DFT results

With r2SCAN, we obtain for ZrCu4Zn (F-43m) a shear modulus of 65 GPa and a Young's modulus of 171 GPa. Calculations on RuNaO3 (Pn-3, no. 201) with r2SCAN yield a shear modulus of 30 GPa and a Young's modulus of 80 GPa. Calculations on ScFr6Sb3 (P21/m, no. 11) with r²SCAN+rVV10 yield a shear modulus of 7 GPa and a Young's modulus of 18 GPa. Calculations on IrSn2 (Fm-3m) with r2SCAN yield a shear modulus of 36 GPa and a Young's modulus of 99 GPa. Calculations on BeCd3Te4 (P-43m, no. 215) with r²SCAN+rVV10 yield a shear modulus of 18 GPa and a Young's modulus of 47 GPa. Calculations on CuGd15Ca8O32 (C2/m, no. 12) with r2SCAN yield a shear modulus of 42 GPa and a Young's modulus of 113 GPa. Calculations on In3P2O8 (I-43d, no. 220) with r2SCAN yield a shear modulus of 24 GPa and a Young's modulus of 64 GPa. Calculations on Sc15Co16Ni17 (F-43m) with r2SCAN yield a shear modulus of 52 GPa and a Young's modulus of 138 GPa. Calculations on TaLiTeO6 (P-31c, no. 163) with r2SCAN yield a shear modulus of 26 GPa and a Young's modulus of 69 GPa. Calculations on KB4CN3 (Cmcm) with r2SCAN yield a shear modulus of 59 GPa and a Young's modulus of 145 GPa. Calculations on NbTi7N8 (Fm-3m, no. 225) with r2SCAN yield a shear modulus of 197 GPa and a Young's modulus of 485 GPa. With r2SCAN, we obtain for Zr30In5BBi18 (P-31m, no. 162) a shear modulus of 57 GPa and a Young's modulus of 144 GPa. With r²SCAN+rVV10, we obtain for CaMgTe2 (Fd-3m) a shear modulus of 28 GPa and a Young's modulus of 71 GPa. With r2SCAN, we obtain for AlGeVO5 (Pnma, no. 62) a shear modulus of 55 GPa and a Young's modulus of 148 GPa. Calculations on ZrTa3C3As2 (P2/m) with r2SCAN yield a shear modulus of 40 GPa and a Young's modulus of 102 GPa. With LDA, we obtain for Ga2Cr4VGe2C3 (R3m, no. 160) a shear modulus of 96 GPa and a Young's modulus of 247 GPa. Calculations on Ir6Nd2La (Imma, no. 74) with r2SCAN yield a shear modulus of 78 GPa and a Young's modulus of 206 GPa. Calculations on Ta2Co5Si2O14 (P-1, no. 2) with r²SCAN+U+rVV10 yield a shear modulus of 44 GPa and a Young's modulus of 113 GPa. With r2SCAN, we obtain for Ir2Co (P-3m1, no. 164) a shear modulus of 178 GPa and a Young's modulus of 448 GPa. With PBEsol, we obtain for stannite-type HgCu2SiTe4 a shear modulus of 23 GPa and a Young's modulus of 61 GPa. Calculations on Ir7As5Te2Se9 (P1, no. 1) with r²SCAN+rVV10 yield a shear modulus of 90 GPa and a Young's modulus of 221 GPa. With r2SCAN, we obtain for Sc3GeN (Pm-3m, no. 221) a shear modulus of 87 GPa and a Young's modulus of 212 GPa. Calculations on D022 tantalum trialuminide with r²SCAN+rVV10 yield a shear modulus of 117 GPa and a Young's modulus of 276 GPa. With r2SCAN, we obtain for MgSi2B12 (Pnma) a shear modulus of 150 GPa and a Young's modulus of 348 GPa.